When TiC in P6$_{3}$mc is calculated with PBEsol, the density of states N(E) averaged over approximately E$_{F}$ ± 0.2 eV is 0.123 states/eV per atom.
When Pt$_{6}$PdSi$_{2}$ in P$\bar{6}$2m is calculated with PBEsol, the density of states N(E) averaged over approximately E$_{F}$ ± 0.2 eV is 0.730 states/eV per atom.